Simulation summary

According to PBE, the (010) surface plane of orthorhombic HfZr2TiN2 in No. 38 (11.5 Å film) has an average nearest-neighbor distance ⟨d_NN⟩ of 2.174 Å, a vertical distance between the film's topmost and bottommost nuclei of 10.52 Å and a min. internuclear distance of 2.100 Å. According to PET-OMat-S+D3(BJ) (machine-learned potential), a 2D sheet of rhombohedral BiSbS3 in No. 160 (2 layers) has a cleavage energy of 0.32 J/m^2. According to PBE, the O_i× defect in tetragonal Sc2InN3 in No. 139 (30-atom cell) has a maximum host-atom displacement of 0.650 Å. According to r²SCAN, the (110) surface plane of cubic TiCo in No. 221 (6.2 Å film) (remark: doubtful) has a vacuum work function of 4.24 eV. According to PBEsol, HfZr2N4 in I-42d has a formation enthalpy of -1.44 eV per atom. At the PBE level, the (010) surface plane of monoclinic MgCdZn4O6 in No. 8 (5.0 Å film) shows an average nearest-neighbor distance ⟨d_NN⟩ of 1.930 Å, a vertical distance between the film's topmost and bottommost nuclei of 3.708 Å and a min. internuclear distance of 1.870 Å. At the SevenNet-l3i5+D3(BJ) (machine-learned potential) level, the P_i× defect in cubic In4N3P in No. 215 (32-atom cell, from the pure elements) shows an E_form of 0.97 eV. At the PBE+D3(BJ) level, a 2D sheet of 3R-tungsten disulfide in No. 160 (1 layer) shows a cleavage energy of 0.55 J/m^2. At the HSE06@PBE level, a sheet of CdP2SnS6 in R-3 (1 layer) shows an E_vac − E_VBM of 6.07 eV. At the PBEsol level, a 2D sheet of tetragonal CuSnO2 in No. 99 (2 layers) (remark: doubtful) shows a vacuum work function of 4.86 eV. According to PBEsol, MnFe3 in P-6m2 has an average volume per atom of 10.0 Å^3/atom. According to MEAM (force field), the (11-20) surface plane of hcp yttrium (5.4 Å film) has a surface formation energy of 1.63 J/m^2. At the PBE level, the (001) surface plane of rock-salt lead selenide in No. 225 (12.2 Å film) shows a conduction band minimum below the vacuum level of 3.32 eV. In the lab, PbSe (Fm-3m) shows an electron affinity of 4.2 eV. At the PBEsol level, the V_Hf× defect in rhombohedral HfZrCN in No. 160 (28-atom cell, from the pure elements) (remark: doubtful: it includes the strain energy of another functional's geometry) shows an E_form of 6.22 eV. At the WC level, the v_Si× defect (next to 5 Si, 2 Ti and 3 V) in monoclinic TiVSi4 in No. 13 (24-atom cell, from the pure elements) (remark: doubtful: it includes the strain energy of another functional's geometry) shows an E_form of 2.30 eV. According to PBE+D3(BJ), the Se_Te× defect in trigonal Pt3TeSe5 in No. 156 (36-atom cell, from the pure elements) has an E_form of -0.08 eV.